Compound  Case  Theory  Remark  ⁶⁷Zn A-tensor principal value closest to zero [MHz]  Middle ⁶⁷Zn A-tensor principal value (ordered by magnitude) [MHz]  ⁶⁷Zn A-tensor principal value (largest by magnitude) [MHz]
ZnO  zinc vacancy, charge +1, spin 3/2, about C3v symmetry, nucleus: Zn with 4 O at 1.94 to 2.00 Å, 2.0 Å from the atom with the most spin, mean of 6 alike  HSE06  the isotropic part lacks core polarization  -5.43  -5.92  -7.49